Simulation summary

Formula  Symmetry  Case  Theory  Computed band gap [eV]
ZrSn2Se6  P-31c  same cell size and shape as ZrSn2S6  HSE06+D3(BJ)  0.66
RbLaO2  R-3m  -  evGW@r2SCAN  5.64
Cu2ZnSiS2Se2  Fmm2  at 8 gigapascals  GLLB-SC  2.44
ordered Mg0.5Zn0.5Se  R3m  (10-10) plane strained biaxially by +1.6%  r2SCAN  2.08